We ran HSE06 on Co_i in monoclinic hafnia (most stable configuration of each charge state) (remark: the supercell may bias an open shell's anisotropy; not checked against measurements) and found that its change in formation energy at a hydrostatic volume change of -1.5% (charge +3, Fermi level at the valence band top) is 123 meV, its change in formation energy at a hydrostatic volume change of +1.5% (charge +3, Fermi level at the valence band top) is -169 meV, its change in formation energy at -2% biaxial strain in the (001) plane (charge +3, Fermi level at the valence band top) is 108 meV, its change in formation energy at +2% biaxial strain in the (001) plane (charge +3, Fermi level at the valence band top) is -264 meV, its change in formation energy at -1% strain under uniaxial stress along [100] (charge +3, Fermi level at the valence band top) is -8 meV and its change in formation energy at +1% strain under uniaxial stress along [100] (charge +3, Fermi level at the valence band top) is -7 meV.